DFT results

Formula	Space group	Theory	Remark	Enthalpy of formation [eV per atom]
WMoGeSi₃	Cmcm	GAM	doubtful: it includes the strain energy of another functional's geometry	-0.8